trifluoroacetylacetone (enol) adsorbed on α-cristobalite SiO2(101) with 4.9 single silanols per nm², molecular adsorbate, areal density 0.61 nm⁻² by ωB97M-V//r²SCAN+rVV10 (remark: the same calculation in r2SCAN+rVV10 missed its lab check) => adsorption energy, negative when adsorption is favourable -0.91 eV
InCl3(ads) on a-Al2O3, OH site density 7.2 /nm², molecular adsorbate, areal density 0.90 nm⁻² by HSE06-D3//r²SCAN+rVV10 (remark: not checked against measurements; one small patch, and a learned potential made the glass; counts from the monomer, though the vapour can be largely dimers; the surface is metastable, as it has a lower form; a bond of the surface opens) => adsorption energy, negative when adsorption is favourable -2.43 eV
H2 on MeCp-covered Ir(111) (MeCp coverage 2.5 nm⁻²), cell cross-section 1.61 nm^2 by optB88-vdW//rev-vdW-DF2 (remark: the same calculation in rev-vdW-DF2 missed its lab check on clean surfaces) => surface binding energy of the adsorbate, Eb (negative if bound) -0.09 eV
Cr(CO)6 adsorbate on a bare silicon (100) substrate, p(2×2) buckled-dimer surface, molecular adsorbate, areal density 0.85 nm⁻² by HSE06-D3//r²SCAN+rVV10 (remark: the same calculation in r2SCAN+rVV10 missed its lab check) => adsorption energy, negative when adsorption is favourable -0.67 eV
GaMe3 adsorbed on Ge(100)-(2×1), with one H on each dimer atom, molecular adsorbate, areal density 0.78 nm⁻² by r²SCAN+rVV10 (remark: not checked against measurements; at best metastable, as a reacted form is lower in r2SCAN+rVV10) => adsorption energy, negative when adsorption is favourable -0.52 eV
Zr(NMe2)4 adsorbed on bare Ru(0001), molecular adsorbate, areal density 0.99 nm⁻² by vdW-DF2 (remark: the same calculation in r2SCAN+rVV10 missed its lab check) => adsorption energy, negative when adsorption is favourable -1.94 eV
CO adsorption on fluorinated bixbyite Y2O3(111), bridging F coverage 3.1 nm⁻², molecular adsorbate, areal density 0.52 nm⁻² by r²SCAN+rVV10 (remark: not checked against measurements) => adsorption energy, negative when adsorption is favourable -0.44 eV
W(NtBu)2(NMe2)2 adsorbed on hydroxylated monoclinic HfO2(-111), with 2.3 terminal OH, 2.3 bridging OH and 2.3 H2O per nm², molecular adsorbate, areal density 0.57 nm⁻² by r²SCAN+rVV10 (remark: not checked against measurements) => adsorption energy, negative when adsorption is favourable -1.15 eV
Sn(NMe2)4 adsorbed on β-Si3N4(0001) with 6.0 F and 6.0 NH per nm², coverage 0.67 per nm², intact by rev-vdW-DF2//r²SCAN+rVV10 (remark: not checked against measurements) => adsorption energy, negative when adsorption is favourable -0.57 eV
(3-aminopropyl)triethoxysilane adsorbed on bare W(110), molecular adsorbate, areal density 0.67 nm⁻² by vdW-DF2 (remark: the same calculation in r2SCAN+rVV10 missed its lab check) => adsorption energy, negative when adsorption is favourable -1.55 eV
Mo(CO)6 adsorbate on Mo(110) by rev-vdW-DF2 (remark: this method missed its lab check) => surface binding energy of the adsorbate, Eb (negative if bound) -4.69 eV, formation energy referenced to solid Mo and gas-phase CH4, H2O and H2 6.74 eV